Calculated properties

compound & symmetry & system & theory & remark & result \\
\hline
θ-Al2Cu & - & dilute limit of Rh doping & r2SCAN & it replaces Cu; with a chemical potential of -0.48 eV for the replaced atom & solution energy relative to the elemental solute -2.07 eV \\
rock-salt HfN & Fm-3m & dilute Ti solute on Hf's site & r2SCAN & with a chemical potential of -1.16 eV for the replaced atom & solution energy relative to the elemental solute -1.20 eV \\
Co2Si & Pnma & dilute As solute & r2SCAN & it replaces Si; with a chemical potential of -0.96 eV for the replaced atom & solution energy relative to the elemental solute 0.14 eV \\
orthorhombic Ti3SiN & Cmcm & dilute limit of Cu doping & r2SCAN & it replaces Si; with a chemical potential of -2.0 eV for the replaced atom & solution energy relative to the elemental solute -0.19 eV \\
oP10-CrB4 & - & dilute Ca dopant on a Cr site (Ca(Cr)) & r2SCAN & with a chemical potential of -1.36 eV for the replaced atom & solution energy relative to the elemental solute 6.95 eV \\
Ta & Im-3m & dilute Ba solute & r2SCAN & it replaces Ta & solution energy relative to the elemental solute 4.64 eV; enthalpy of solution at saturation 4.64 eV; volume change ΔV 9.1 Å³ per solute atom; strongest impurity–vacancy binding energy (vacancy on a neighbouring site) 1.62 eV \\
D022 Al3Ti & I4/mmm & dilute limit of Ru doping & r2SCAN & it replaces Ti; with a chemical potential of -1.72 eV for the replaced atom & solution energy relative to the elemental solute -1.71 eV \\
orthorhombic AuMg2Ca & Cmcm & dilute limit of Mn doping & r2SCAN & it replaces Mg; with a chemical potential of -0.05 eV for the replaced atom & solution energy relative to the elemental solute 0.60 eV \\
alpha-Ta5Si3 & I4/mcm & dilute limit of Sc doping & r2SCAN & it replaces Ta; with a chemical potential of -0.94 eV for the replaced atom & solution energy relative to the elemental solute -1.25 eV \\
hexagonal AlTi2O & P6_3/mmc & dilute limit of Sn doping & r2SCAN & it replaces Al; with a chemical potential of -0.72 eV for the replaced atom & solution energy relative to the elemental solute -0.31 eV \\
orthorhombic PtZrSi & Pnma & dilute limit of Cu doping & r2SCAN & it replaces Pt; with a chemical potential of -1.75 eV for the replaced atom & solution energy relative to the elemental solute 0.00 eV \\
WC-type TaN & - & dilute limit of Sn doping & r2SCAN & it replaces Ta; with a chemical potential of -1.59 eV for the replaced atom & solution energy relative to the elemental solute 3.96 eV \\
beta-ZrSi & Cmcm & dilute Ga solute & r2SCAN & it replaces Si; with a chemical potential of -1.24 eV for the replaced atom & solution energy relative to the elemental solute -1.00 eV \\
dhcp La & - & dilute limit of Ge doping & r2SCAN & it replaces La & solution energy relative to the elemental solute -1.40 eV; enthalpy of solution at saturation 0.92 eV; volume change ΔV -43.2 Å³ per solute atom \\
rhombohedral Ir3CaSi7 & R-3c & dilute limit of Ga doping & r2SCAN & it replaces Si; with a chemical potential of -0.13 eV for the replaced atom & solution energy relative to the elemental solute 0.33 eV \\
cubic ZnTi3N & Pm-3m & dilute limit of Ga doping & r2SCAN & it replaces Zn; with a chemical potential of -0.54 eV for the replaced atom & solution energy relative to the elemental solute -1.10 eV \\